Calculations on tetragonal TaCo$_{2}$Al$_{5}$ [I4/mmm] with GGA-PBEsol yield an elastic stiffness constant C$_{33}$ of 256.7 GPa, an elastic stiffness constant C$_{44}$ of 116.2 GPa, a Poisson's ratio (Voigt–Reuss–Hill average) of 0.217, a polycrystalline longitudinal sound velocity of 6.724 km s⁻¹, an aggregate shear-wave velocity V$_{S}$ of 4.040 km s⁻¹ and a Debye temperature derived from elastic moduli of 559.3 K.

With GGA-PBEsol, we obtain for tetragonal VMo$_{8}$ [I4/mmm] an elastic stiffness constant C$_{33}$ of 489.4 GPa, an elastic stiffness constant C$_{44}$ of 103.1 GPa, a Poisson's ratio (Voigt–Reuss–Hill average) of 0.302, a polycrystalline longitudinal sound velocity of 6.607 km s⁻¹, an aggregate shear-wave velocity V$_{S}$ of 3.517 km s⁻¹ and a Debye temperature derived from elastic moduli of 473.8 K.

Calculations on tetragonal Ti$_{2}$Pd$_{2}$Ag [P4/mbm] with GGA-PBEsol yield an elastic stiffness constant C$_{33}$ of 190.2 GPa, an elastic stiffness constant C$_{44}$ of 56.44 GPa, a Poisson's ratio (Voigt–Reuss–Hill average) of 0.367, a polycrystalline longitudinal sound velocity of 4.972 km s⁻¹, an aggregate shear-wave velocity V$_{S}$ of 2.282 km s⁻¹ and a Debye temperature derived from elastic moduli of 304.4 K.

With r²SCAN, we obtain for tetragonal Pt$_{4}$Cu [I4/m] an elastic stiffness constant C$_{33}$ of 299.0 GPa, an elastic stiffness constant C$_{44}$ of 91.90 GPa, a Poisson's ratio (Voigt–Reuss–Hill average) of 0.381, a polycrystalline longitudinal sound velocity of 4.186 km s⁻¹, an aggregate shear-wave velocity V$_{S}$ of 1.838 km s⁻¹ and a Debye temperature derived from elastic moduli of 252.6 K.

With GGA-PBEsol, we obtain for Li2AgPSe4 [I-42m] an elastic stiffness constant C$_{33}$ of 38.26 GPa, an elastic stiffness constant C$_{44}$ of 8.64 GPa, an ω$_{max}$(Γ) of the simulation cell of 418.0 cm⁻¹, a median optical excitation energy of 4.335 eV, an alloy formation enthalpy from the I-42m parent compounds Li$_{3}$PSe$_{4}$ and Ag$_{3}$PSe$_{4}$ of -5.679 meV atom⁻¹ and a Poisson's ratio (Voigt–Reuss–Hill average) of 0.380.

Calculations on tetragonal Nb$_{5}$Mo$_{4}$Al [P4/mmm] with GGA-PBEsol yield an elastic stiffness constant C$_{33}$ of 319.3 GPa, an elastic stiffness constant C$_{44}$ of 63.19 GPa, a Poisson's ratio (Voigt–Reuss–Hill average) of 0.333, a polycrystalline longitudinal sound velocity of 5.944 km s⁻¹, an aggregate shear-wave velocity V$_{S}$ of 2.971 km s⁻¹ and a Debye temperature derived from elastic moduli of 390.9 K.

Calculations on tetragonal Ba$_{4}$CuZn [P4/mmm] with GGA-PBEsol yield an elastic stiffness constant C$_{33}$ of 26.67 GPa, an elastic stiffness constant C$_{44}$ of 8.48 GPa, a Poisson's ratio (Voigt–Reuss–Hill average) of 0.236, a polycrystalline longitudinal sound velocity of 2.510 km s⁻¹, an aggregate shear-wave velocity V$_{S}$ of 1.475 km s⁻¹ and a Debye temperature derived from elastic moduli of 144.1 K.

With GGA-PBEsol, we obtain for tetragonal Co$_{2}$PdAl$_{3}$ [P4/mmm] an elastic stiffness constant C$_{33}$ of 237.3 GPa, an elastic stiffness constant C$_{44}$ of 118.2 GPa, a Poisson's ratio (Voigt–Reuss–Hill average) of 0.278, a polycrystalline longitudinal sound velocity of 6.727 km s⁻¹, an aggregate shear-wave velocity V$_{S}$ of 3.731 km s⁻¹ and a Debye temperature derived from elastic moduli of 537.2 K.

Calculations on NbMoO4 [I-4m2] with GGA-PBEsol yield an elastic stiffness constant C$_{33}$ of 296.3 GPa, an elastic stiffness constant C$_{44}$ of 49.36 GPa, a Poisson's ratio (Voigt–Reuss–Hill average) of 0.275, a polycrystalline longitudinal sound velocity of 7.480 km s⁻¹, an aggregate shear-wave velocity V$_{S}$ of 4.167 km s⁻¹ and a Debye temperature derived from elastic moduli of 619.5 K.

Calculations on hexagonal VMo$_{2}$CrN$_{4}$ [P-6m2] with GGA-PBEsol yield an elastic stiffness constant C$_{33}$ of 857.3 GPa, an elastic stiffness constant C$_{44}$ of 263.6 GPa, a Poisson's ratio (Voigt–Reuss–Hill average) of 0.228, a polycrystalline longitudinal sound velocity of 9.328 km s⁻¹, an aggregate shear-wave velocity V$_{S}$ of 5.539 km s⁻¹ and a Debye temperature derived from elastic moduli of 880.1 K.

Calculations on rhombohedral SrCa$_{2}$Zn$_{2}$Ga$_{7}$ [R-3m] with r²SCAN yield an elastic stiffness constant C$_{33}$ of 110.6 GPa, an elastic stiffness constant C$_{44}$ of 37.61 GPa, an ω$_{max}$(Γ) of the simulation cell of 217.4 cm⁻¹, an alloy formation enthalpy from the R-3m parent compounds SrCa$_{2}$Zn$_{9}$ and SrCa$_{2}$Ga$_{9}$ of -52.33 meV atom⁻¹, a Poisson's ratio (Voigt–Reuss–Hill average) of 0.249 and a polycrystalline longitudinal sound velocity of 4.382 km s⁻¹.

With GGA-PBEsol, we obtain for tetragonal MnCoNi$_{2}$ [P4/mmm] an elastic stiffness constant C$_{33}$ of 342.0 GPa, an elastic stiffness constant C$_{44}$ of 157.8 GPa, a maximum spin magnetic moment on a single atom of 2.593 μB and a Poisson's ratio (Voigt–Reuss–Hill average) of 0.260.

Calculations on rhombohedral Mg$_{2}$Sc$_{2}$Pt$_{3}$ [R-3m] with GGA-PBEsol yield an elastic stiffness constant C$_{33}$ of 154.2 GPa, an elastic stiffness constant C$_{44}$ of 40.25 GPa, a Poisson's ratio (Voigt–Reuss–Hill average) of 0.332, a polycrystalline longitudinal sound velocity of 4.169 km s⁻¹, an aggregate shear-wave velocity V$_{S}$ of 2.090 km s⁻¹ and a Debye temperature derived from elastic moduli of 265.2 K.

With HISS, we obtain for tetragonal Y$_{2}$SiS [I4$_{1}$/amd] an elastic stiffness constant C$_{33}$ of 178.1 GPa, an elastic stiffness constant C$_{44}$ of 43.97 GPa, a Poisson's ratio (Voigt–Reuss–Hill average) of 0.205, a polycrystalline longitudinal sound velocity of 6.080 km s⁻¹, an aggregate shear-wave velocity V$_{S}$ of 3.702 km s⁻¹ and a Debye temperature derived from elastic moduli of 426.9 K.

With GGA-PBEsol, we obtain for Ta4RhCo [P4/mcc] an elastic stiffness constant C$_{33}$ of 422.2 GPa, an elastic stiffness constant C$_{44}$ of 72.76 GPa, a Poisson's ratio (Voigt–Reuss–Hill average) of 0.349, a polycrystalline longitudinal sound velocity of 4.761 km s⁻¹, an aggregate shear-wave velocity V$_{S}$ of 2.294 km s⁻¹ and a Debye temperature derived from elastic moduli of 305.3 K.

Calculations on tetragonal YTi$_{2}$Ir$_{2}$ [I4/mmm] with GGA-PBEsol yield an elastic stiffness constant C$_{33}$ of 234.8 GPa, an elastic stiffness constant C$_{44}$ of 34.92 GPa, a Poisson's ratio (Voigt–Reuss–Hill average) of 0.390, a polycrystalline longitudinal sound velocity of 4.548 km s⁻¹, an aggregate shear-wave velocity V$_{S}$ of 1.931 km s⁻¹ and a Debye temperature derived from elastic moduli of 244.6 K.